Calculated properties

With r²SCAN, we obtain for HfTiRh2 (P4/mmm) a states at Fermi level with spin-orbit coupling of 0.88 per eV per atom and a cohesive energy with spin-orbit coupling of 6.13 eV/atom.
Calculations on rhombohedral La8SnBi4Te3 (R-3m) with r2SCAN+rVV10 yield a colour CIELAB (L*) of 66, a colour CIELAB (a*) of 1, a colour CIELAB (b*) of -1 and a colour CIELAB (C*) of 1.